{"formula": "initially bare Ir(100), after adsorbing 3.4 S per nm²", "case": "reaction S(g) → S(surface), 1.18 nm² cell", "xc": "rev-vdW-DF2//r2SCAN+rVV10", "remark": "r2SCAN+rVV10 missed its lab check", "mean ΔE_rxn from zero up to this coverage [eV]": -6.02}
{"formula": "a-In–Ga–Zn–O with cation ratio In:Ga:Zn = 3:2:1", "case": "O atom (bonded to 3 In and 1 Zn at 1.93 to 2.55 Å), pristine, quenched model 6", "xc": "r2SCAN meta-GGA", "remark": "such values missed their lab check; a learned potential made the glass", "¹⁷O quadrupolar coupling constant C_Q [MHz]": 3.32, "quadrupole asymmetry parameter η": 0.54}